{"compound": "indium phosphate (InPO4)", "space_group": "Cmcm", "system": "using the BiPO4 cell parameters", "method": "GW (G0W0 from PBEsol)", "calculated band-gap energy [eV]": 2.40, "lab value": "unstrained InPO4 (orthorhombic, Cmcm): band gap 4.5 eV"}
{"compound": "Sr4SbPBr2", "space_group": "I-4m2", "method": "DD-PBE0", "calculated band-gap energy [eV]": 2.11}
{"compound": "wurtzite cadmium oxide", "method": "HSE06", "calculated band-gap energy [eV]": 1.12, "lab value": "CdO (Fm-3m): optical gap 2.5 eV"}
{"compound": "CaAgGe", "space_group": "P6_3/mmc", "method": "HSE06", "calculated band-gap energy [eV]": 0.00}
{"compound": "FeCo2PdN", "space_group": "P4/mmm", "method": "SCAN", "calculated band-gap energy [eV]": 0.00}
{"compound": "GeSi5", "space_group": "Imm2", "method": "HSE06", "calculated band-gap energy [eV]": 1.13}
{"compound": "TaIr2Cu", "space_group": "I4/mmm", "system": "-1.6% biaxial strain in the (001) plane", "method": "HSE06", "calculated band-gap energy [eV]": 0.00}
{"compound": "InAlN2", "space_group": "Pmn2_1", "system": "uniaxial [010] strain of -1.6%", "method": "DD-r2SCANH", "calculated band-gap energy [eV]": 2.63, "lab value": "Al0.5In0.5N (alloy, wurtzite, P63mc): optical gap 2.56 eV (film, sputtered on sapphire, degenerate n-type 10^20-10^21 cm-3, Burstein-Moss shifted)"}
{"compound": "Sn3Ge8Pb", "space_group": "P3m1", "system": "-1.5% biaxial strain in the (11-20) plane", "method": "sX-LDA", "calculated band-gap energy [eV]": 0.00}
{"compound": "Mn6Bi3SeS2", "space_group": "C2/m", "method": "HSEsol", "calculated band-gap energy [eV]": 0.00}
{"compound": "CdPbAs2", "space_group": "P-4m2", "method": "TASK", "calculated band-gap energy [eV]": 0.00}
{"compound": "Ti4InN2S", "space_group": "P-6m2", "method": "HSE06", "calculated band-gap energy [eV]": 0.00}
{"compound": "Al3NP2", "space_group": "P3m1", "system": "biaxially strained by -2% in the (0001) plane", "method": "WC", "calculated band-gap energy [eV]": 0.00}
{"compound": "AgInSe2", "space_group": "R-3m", "system": "-0.75% biaxial strain in the (11-20) plane", "method": "r2SCAN+D4", "calculated band-gap energy [eV]": 0.00, "lab value": "unstrained AgInSe2 (chalcopyrite, I-42d): band gap 1.24 eV"}
{"compound": "Zr5Ru3", "space_group": "P4/mmm", "system": "uniaxially strained by -2.25% along [110], zero transverse strain", "method": "WC", "calculated band-gap energy [eV]": 0.00}
{"compound": "TaNbGe", "space_group": "Fmmm", "system": "uniaxially strained by +2% along [001], zero transverse strain", "method": "HSE06", "calculated band-gap energy [eV]": 0.00}